According to DFT-PBE, orthorhombic tridymite (SiO2) (C2221) (+1% uniaxial strain along [100]) has a computed band gap E$_g$ of 5.51 eV. In experiments on unstrained SiO2 (amorphous, fused silica), the band gap is 9.0 eV (298 K).
According to vdW-DF, InGaNAs (P3m1, trigonal) has a computed band gap E$_g$ of 0.00 eV.
According to GW (G0W0@PBE), beta-magnesium dichloride has a computed band gap E$_g$ of 8.17 eV. Measurements on MgCl2 (R-3m) find a band gap of 9.2 eV.
At the DFT (LDA) level, magnesium orthosilicate (P$\bar{3}$m1, trigonal) (+2% uniaxial deformation along [0001], cell otherwise fixed) shows a computed band gap E$_g$ of 4.69 eV. Experimentally, unstrained Mg2SiO4 (forsterite, Pnma) has a band gap of 8.4 eV (single crystal).
According to DFT-r2SCAN, ZnSnO2 (I4mm) has a computed band gap E$_g$ of 1.50 eV.
At the HSE06@PBE level, Ga$_3$PAs$_2$ (P3m1, trigonal) shows a computed band gap E$_g$ of 1.24 eV.
According to DFT (LDA), SnPN$_3$ (Amm2, orthorhombic) (in the TiPN$_3$ lattice) has a computed band gap E$_g$ of 1.08 eV.
According to PW91, TaInO$_2$ (P$\bar{6}$m2, hexagonal) has a computed band gap E$_g$ of 0.00 eV.
According to HSE06@PBE, LiBi2NbO6 (Pm) has a computed band gap E$_g$ of 3.65 eV.
At the DFT-PBE level, CrTaC$_2$ (P4/mmm, tetragonal) (in the VTaC$_2$ lattice) shows a computed band gap E$_g$ of 0.00 eV.
At the DFT (LDA) level, CaCdAsBr (Pmm2, orthorhombic) shows a computed band gap E$_g$ of 0.90 eV.
At the DFT-PBEsol level, Al2AsSb (R3m) (+2% uniaxial strain along [11-20]) shows a computed band gap E$_g$ of 0.28 eV.